Simulation summary

Task: estimate the rev-vdW-DF2//PBE0-D3(BJ) result for the gas-phase reaction Ir(acac)3 → Ir(acac)2(CH3) + CH3C(O)CHCO (acac: acetylacetonate) (remark: not checked against measurements).
Answer: molar reaction enthalpy at 298 K 208.2 kJ mol⁻¹